Simulation summary

formula  space group  system  functional  remark  energy relative to the P3121 structure [meV/atom]
alpha-cristobalite silica  -  -  GGA-PBEsol  -  -1.52
β-quartz-type iron phosphate  -  -  PET-OMat-S (machine-learned potential)  not the ground state  12.24
rock-salt mercury telluride  -  rock-salt (B1) input geometry  GGA-PBEsol  doubtful  -7.12
selenium  Pbam, no. 55  -  r²SCAN+D3(BJ)  doubtful: it includes the strain energy of another functional's geometry  178.1